DFT results

CaMgVI6 (P312, No. 149), -1% (0001) biaxial strain by vdW-DF-cx => magnetic moment 0.33 μB per atom
ordered Fe2As0.5P0.5 (Imma, No. 74) by HSE06 hybrid DFT (remark: not the ground state; doubtful: it relaxed to a cell whose proportions differ from the given one's by over 8%) => magnetic moment 2.12 μB per atom